Computed values

hexagonal ScGaAlN3 in P6_3mc, O-on-N substitution (O_N) (next to 3 Al and 1 Sc), 1 in 18 | SevenNet-0 (machine-learned potential) | ΔE_sub -2.64 eV
cubic MoCr4Pt in F-43m, neutral Mo-on-Pt antisite defect (Mo_Pt), 24-atom cell | r²SCAN+SOC | N(E) within ~0.4 eV of EF 0.953 states/eV per atom
orthorhombic SbAsTe3 in Pnma, Pb-on-As substitution (Pb_As), 1 in 8 | r²SCAN+D3(BJ) | calculated largest energy gap near the Fermi level 0.369 eV | calculated energy of the lowest unoccupied state relative to the highest occupied state 0.000 eV
L1₂-ordered Pd3Ag, (111) surface plane, 4.5 Å film | rMS-RPBEl (remark: doubtful: it includes the strain energy of another functional's geometry) | E_surf 1.25 J/m2